Computed values

Ti3Te5 (P-1), S substituting for Te (site 4 of 5), 1 in 20; DFT-r2SCAN; unit cell dimension a: 6.674 Å; lattice constant b: 7.517 Å; lattice constant c: 9.297 Å; average bond length at the dopant site (4 nearest neighbors): 2.490 Å; relative variation of the volume per atom: -1.696 %
VAgAl$_2$ (P4/mmm, No. 123); WC; DOS within ~0.2 eV of E$_F$: 0.416 states/eV per atom; avg. Fermi velocity v$_F$: 4.134 10⁵ m/s
MgHg$_4$SeTe$_4$ (0 1 0) (Imm2, No. 44), 6.8 Å slab; MACE-MPA-0 (machine-learned potential); surface energy γ: 0.15 J/m²
Ni$_7$Al$_3$ (C2/m, No. 12); DFT-HSE06; DOS within ~0.4 eV of E$_F$: 0.402 states/eV per atom
Au$_2$Al (Pnma, No. 62); SOGGA (remark: doubtful: it includes the strain energy of another functional's geometry); E$_f$: -0.36 eV per atom [experimental value: Au2Al (γ): formation enthalpy = -104.7 kJ/mol]
Nb$_2$TiSiC$_4$ (P3m1, No. 156), V$_\text{C}$[0] (next to 4 Nb), 32 atoms/cell; DFT-r2SCAN; avg. 1NN radial relaxation around the defect (+ outward, − inward): -0.186 Å; maximum change in position of a host atom: 0.217 Å
Ga4Al2P3Sb3 (Pm), Si substituting for Ga (next to 1 P and 3 Sb), 1 in 8; DFT-HSE06 (remark: doubtful); energy of substitution: 1.40 eV
Ba$_3$SnS$_4$ (Pmm2, No. 25), V$_\text{S}$[0] (next to 6 Ba), pure-element reservoirs, 32-atom supercell; r2SCAN+D3(BJ)-ATM (remark: doubtful: it includes the strain energy of another functional's geometry); formation energy E$_f$: 4.88 eV